DFT results

double perovskite strontium aluminum tantalate (space group Fm-3m, cubic), +2% isotropic strain within the (110) plane by PBEsol => lowest q = 0 optical phonon frequency ν_opt (minus sign if imaginary) -55.59 1/cm, mean electronic dielectric constant ε∞ 4.385, n∞ (orientational average) 2.094
2H-MoTe2 (space group P63/mmc), +2% biaxial strain in the (0001) plane, other dimensions held by DD-PBE0 => theoretical band gap Eg 0.87 eV; vs experimental value: unstrained MoTe2 (2H, P63/mmc): band gap = 1.0 eV
HfSnS2Se2 (space group Cm, monoclinic) by r²SCAN+D3(BJ) => V/N 24.6 Å^3/atom
Ga2BAs3 (space group P3m1, trigonal) by HSE06 => theoretical min. direct gap 0.845 eV
Sc4P3S (space group Pm-3m, cubic) by PET-OMAD-S (machine-learned potential) => E_form -1.72 eV per atom
MoAu5 (space group Cmmm, orthorhombic) by PBEsol (remark: not the ground state) => E_form 0.25 eV per atom
ordered Mg0.5Zn0.5Te (space group P-31m, trigonal) by OFR2 => electronic DOS in a window of about ±0.4 eV centered on the Fermi energy 0.242 states/eV per atom
HfZrPd4 (space group F-43m) by MACE-MPA-0 (machine-learned potential) => lowest q = 0 optical phonon frequency ν_opt (minus sign if imaginary) -67.84 1/cm
Ag3TaSe4 (space group P-43m, cubic) by HSE06 => theoretical min. direct gap 2.959 eV
dicobalt nitride (Co2N) (space group Pnnm, orthorhombic), shear strain of +5.4% between the [010] and [100] directions by HISS (remark: doubtful: it relaxed to a cell whose proportions differ from the given one's by over 8%) => theoretical band gap Eg 0.00 eV
Gd3ScO (space group Pm-3m, cubic) by optB86b-vdW+U (remark: not the ground state) => net spin moment 4.42 μB/atom
digallium triselenide (Ga2Se3) (space group Cmc21, orthorhombic) by r²SCAN+D3(BJ)-ATM => E_form -0.61 eV per atom; vs experimental value: Ga2Se3 (cubic, F-43m): formation enthalpy = -408.8 kJ/mol (298 K)
Ta2GeSi3 (space group Cm) by HSE06 => electronic DOS in a window of about ±0.2 eV centered on the Fermi energy 0.229 states/eV per atom
Mg3ZnSe4 (space group Amm2) by PET-OMat-S (machine-learned potential) => Hill-averaged shear modulus GH 17.98 GPa, modulus of elasticity (Hill average) 47.81 GPa, Poisson's ratio (Hill) 0.329, aggregate compressional wave velocity VP 4.426 km s⁻¹, polycrystalline transverse sound velocity 2.233 km s⁻¹, Debye temperature from elastic constants 251.2 K
WMo2 (space group Fmmm, orthorhombic), same cell size and shape as NbMo2 by revTPSS => electronic DOS in a window of about ±0.2 eV centered on the Fermi energy 0.582 states/eV per atom, Fermi-surface average of vF 6.953 10⁵ m/s
PtAu (space group Pmma, orthorhombic) by PBEsol => bulk modulus K 221 GPa